Calculated properties

orthorhombic CrSBr (Pmmn, orthorhombic), freestanding sheet, 1 layer thick by PBE+rVV10L+U -> highest spin magnetic moment among all atomic sites 3.092 μB
KCoO2 (Cmme) by r2SCAN meta-GGA -> highest spin magnetic moment among all atomic sites 2.553 μB